Calculated properties

formula & case & theory & average DOS within approximately ±0.2 eV of the Fermi level [states/eV per atom] \\
\hline
BaRuZnP & (100)-oriented slab, film thickness ~8 Å, plane indexed on the ordered lattice, Os replacing the outermost Ru atoms & r²SCAN & 0.501 \\